(11-20) BaNiCu2 surface (R3m), 10.4 Å thick film by DFT-HSE06 -> workfunction 2.6 eV
Pt4NiCu5, thin (100)-oriented layer, approximately 13 Å thick, indexed in the ordered unit cell, with Co on the outermost Cu sites by DFT-HSE06 -> workfunction 4.5 eV
Nb4InC2P (P-6m2), (11-20) surface, 8.0 Å film by DFT-PBEsol -> workfunction 3.8 eV
(0001) Pt2AuAg3 surface (P-3m1), 21.2 Å thick film by DFT-r2SCAN -> workfunction 4.8 eV
(001) Zr2RhNi6 surface (C2/m), 12.0 Å thick film by BEEF-vdW -> workfunction 5.0 eV
Au3Ag2In2 (C2/m), (100) surface, 11.8 Å film by DFT-PBEsol -> workfunction 4.4 eV
(10-10) PtAu surface (P63/mmc), 12.1 Å thick film by DFT-PBEsol -> workfunction 5.6 eV
TaMoSe3Te, Ga_{Mo} defect (next to 3 Se and 3 Te) in a sheet, site fraction 1/6 by DFT-r2SCAN (remark: doubtful) -> workfunction 5.2 eV
Sc4Ag2ZnGa (R-3m), (11-20) surface, 11.8 Å film by DFT-r2SCAN -> workfunction 3.9 eV
(11-20) Ti2AlC surface (R3m), 6.1 Å thick film by DFT-HSE06 -> workfunction 3.1 eV
AuCu2Zn (Pmm2), (110) surface, 8.7 Å film by HSE12s -> workfunction 4.7 eV
Pd4Au3Sn2 (C2/m), (010) surface, 4.1 Å film by r2SCAN+D3(BJ) -> workfunction 4.8 eV
(110) Fr2Ni3Te4 surface (Fmmm), 5.7 Å thick film by r2SCAN+rVV10 -> workfunction 2.8 eV
HfCuSi2 (P4/nmm), (100) surface, 3.7 Å film by DFT (LDA) -> workfunction 4.3 eV
BaAuNiSn2, (100) film, about 9 Å thick (on the ordered crystal's own axes) by optB86b-vdW -> workfunction 3.8 eV
HfVS2Se2, neutral Hf vacancy in a sheet, 36-atom cell by DFT-HSE06 (remark: doubtful) -> workfunction 6.1 eV
(001) AuAg6Zn2 surface (C2/m), 9.5 Å thick film by HISS -> workfunction 4.2 eV
Zr2ZnAl, thin (100)-oriented layer, thickness ≈ 11 Å, indexed as {110} in the underlying tetragonal cell, In substituted for the outermost Al by DFT-r2SCAN -> workfunction 3.9 eV
CaPd2Sn, thin (001)-oriented layer, around 11 Å in thickness, indices relative to the ordered structure's axes by DFT (LDA) -> workfunction 3.2 eV
TaSn2S4Se2 (C2/m), freestanding sheet, 2-layer by r2SCAN+D3(BJ) -> workfunction 5.4 eV
La2PdAl6 (P-3m1), (10-10) surface, 21.0 Å film by DFT-HSE06 -> workfunction 3.0 eV
V2Te3, Bi_{Te} defect (site 1 of 3) in a sheet, doped with 8.33% bismuth by DFT-HSE06 (remark: doubtful) -> workfunction 4.6 eV
(100) In2BPAs2 surface (Imm2), 7.6 Å thick film by DFT-PBEsol -> workfunction 4.5 eV
(101) Mg2Y3Sc surface (P4/mmm), 10.4 Å thick film by DFT-r2SCAN -> workfunction 3.3 eV